DFT results

Within DFT (PBEsol), HgCd4SSe4 in R3m is found to have a volume of 27.6 Å^3/atom.
ordered MgS0.8Te0.2 in I-4m2 (under biaxial strain of -1% in the (001) plane) was studied in DFT (PBEsol), where its total (electronic + ionic) dielectric constant equals 7.1.
Cr3Bi2 in R-3m was studied in PBEsol+DMFT, where its largest local d moment surviving at long times in the paramagnet equals 0.233 Bohr magnetons, its largest instantaneous d-shell moment m_inst equals 2.013 Bohr magnetons and its quasiparticle mass renormalisation equals 1.285.
Within DFT (r2SCAN), chalcopyrite SnMgAs2 in I-42d is found to have a volume of 27.7 Å^3/atom.
Be2Cd4SeTe5 in P3m1 was studied in DFT (PBEsol) (remark: without LO-TO splitting), where its highest phonon wavenumber at q = 0 (without LO–TO splitting) equals 513 1/cm.
Within MACE-MPA-0 (machine-learned potential), MoPAs in Cmc21 is found to have a volume of 15.6 Å^3/atom.
Within DFT (PBEsol), CdSn in Pm-3m (on the lattice of InSn) (remark: without LO-TO splitting) is found to have a highest phonon wavenumber at q = 0 (without LO–TO splitting) of 73 1/cm.
Within r2SCAN+D3(BJ)-ATM, TiLi2K2Se4 in C222 (+2.25% shear, axes [100] and [001]) is found to have a total (electronic + ionic) dielectric constant of 9.4.